First-principles data

| crystal | case | method | remark | decadic logarithm of the maximum rate coefficient in s⁻¹ at 300 °C in 100 Pa of N2 |
|---|---|---|---|---|
| gas-phase reaction IrI3 → IrI2 + I | - | a collision-limit estimate on CCSD(T)//PBE0-D3(BJ) with Lindemann falloff | not checked against measurements; the program warned about an electronic state; a ground state's spin is unsure; spin-orbit coupling is treated only roughly | -2.7 |
| gas-phase reaction Cu(Me-amd) → CuH + CH3NC(CH3)NCH2 | Me-amd: N,N'-dimethylacetamidinate | transition-state theory on ωB97M(2)//PBE0-D3(BJ) with Lindemann falloff | the same calculation in ωB97M-V missed its lab check on main-group rates; the saddle lies below the separated products | 2.3 |